Computed values

cubic diamond (carbon), lattice vacancy (VC), most favourable atomic arrangement for each defect charge
functional: hybrid DFT (HSE06)
change in formation energy at a hydrostatic volume change of -1.5% (charge -1, Fermi level at the valence band top): 23 meV
change in formation energy at a hydrostatic volume change of +1.5% (charge -1, Fermi level at the valence band top): -34 meV
change in formation energy at -2% biaxial strain in the (001) plane in the most favourable orientation (charge -1, Fermi level at the valence band top): -142 meV
change in formation energy at +2% biaxial strain in the (001) plane in the most favourable orientation (charge -1, Fermi level at the valence band top): -381 meV
change in formation energy at -1% strain under uniaxial stress along [110] in the most favourable orientation (charge -1, Fermi level at the valence band top): -44 meV
change in formation energy at +1% strain under uniaxial stress along [110] in the most favourable orientation (charge -1, Fermi level at the valence band top): -87 meV

InGaZnO4 (space group R3m) doped with 1.4×10²¹ cm⁻³ Ti on 11.1% of the Ga sites, non-SOC calculation, crystal with distinct Ga and Zn layers, ordered array of charge-neutral dopants, undoped lattice constants from r2SCAN
functional: DFT (r2SCAN)
remark: the same calculation in HSE06 missed its lab check
computed change in the band gap (undoped host with as many electrons in jellium): -0.002 eV
rise of the absorption edge (undoped host with as many electrons in jellium): 1.355 eV
optical effective mass (undoped host with as many electrons in jellium): 0.465 m_e
unscreened plasma energy (undoped host with as many electrons in jellium): 2.01 eV

elemental silicon-I, As interstitial (As(i)), q = +1, without phonon-carrier scattering
functional: PBEsol (partly with r²SCAN force constants) + T-matrix and Boltzmann transport
remark: the same calculation in r2SCAN missed its lab check on dopants that give free carriers; rough, as it's largely extrapolated to long waves; from a small supercell, whose images affect the defect strongly
lattice thermal conductivity at 300 K (1e21 defects/cm³): 19.0 W/(m K)

amorphous In-Ga-Zn oxide (In:Ga:Zn = 1:4:1), 12 In atoms, defect-free, quenched sample 1
functional: HSE06 on r²SCAN geometries
remark: such values missed their lab check, which had only other elements; a learned potential made the glass
mean size of the quadrupole coupling C_Q of ¹¹⁵In (over all): 233 MHz
mean size of the quadrupole coupling C_Q of ¹¹⁵In (over the 7 bonded to 5 O): 239 MHz
mean size of the quadrupole coupling C_Q of ¹¹⁵In (over the 5 bonded to 6 O): 225 MHz

clean Mo(110), reaction [C4H4N]* + MoO2Cl2 → Cl* + [C4H4N]MoO2Cl* at a full inhibitor layer of pyrrole (bound by pyrrole → C4H4N* + ½ H2; 4.6 per nm²), supercell area 1.54 nm², p_gas = 10 Pa
functional: transition-state theory on optB88-vdW//r²SCAN+rVV10
remark: not checked against measurements; from a constrained structure, not a true saddle; the adsorbed precursor is ionized, so this holds only at about one per cell; with estimated vibrations
log10 of the rate constant of the reaction from the adsorbed state in s⁻¹ (400 °C): 4.5

elementary step cyclo[C(CH)CHCHCHCH]* + O* -> cyclo[C(C)CHCHCHCH]* + OH* on the Rh(211) surface
functional: RPBE//rev-vdW-DF2
activation barrier from the separately adsorbed reactants: 0.93 eV

solid Ga(C8H19Sb)(tBu)3 (C8H19Sb has SMILES C[CH2][Sb]([CH2]C)[C](C)(C)C), P21/c phase, molecular solid, 4 formula units in each primitive cell
functional: PBE0-D4//rev-vdW-DF2
remark: the same calculation in rev-vdW-DF2 missed its lab check on differences between like compounds
static sublimation energy (no vibrations): 103.3 kJ/mol
sublimation enthalpy at 298 K (estimated as the static energy minus 2RT): 98.3 kJ/mol
D4 dispersion part of the static sublimation energy: 122.2 kJ/mol

Σ99 (771)[1-10] STGB in FCC aluminum
functional: RPBE
remark: not checked against measurements
work of separation: 1.47 J/m²

Ga–Tc pair (neutral atoms, isolated), lowest-lying state found, rV(r)/(Z_1Z_2) in atomic units
functional: scalar-relativistic r²SCAN
remark: not checked against measurements
screening function (0.7 Å apart): 0.0220
screening function (0.8 Å apart): 0.0150
screening function (0.9 Å apart): 0.0105

Heusler ScCu2Ga (Fm-3m), r2SCAN structure
functional: LAK + Boltzmann transport with a constant mean free path
remark: the same calculation in r2SCAN missed its lab check
ordinary weak-field Hall coefficient at 295 K (negative if electron-like): 2.72 ×10⁻¹⁰ m³/C

InP (space group F-43m) doped with 6.1×10²⁰ cm⁻³ Mg occupying 3.12% of the In sublattice, regular array of uncharged dopant atoms, r2SCAN+rVV10-optimized cell of the undoped host, spin-orbit effects omitted
functional: HSE06 on r²SCAN geometries
remark: this method missed its lab check
rise of the absorption edge: 0.363 eV
optical effective mass of the holes: 0.507 m_e
unscreened plasma energy: 1.29 eV

gas-phase reaction Zr(CH3O)(MeCp)2(CH3) → Zr(HCHO)(MeCp)2 + CH4
functional: r²SCAN+rVV10//PBE0-D3(BJ)
remark: not checked against measurements
reaction enthalpy at 298 K: 78.9 kJ/mol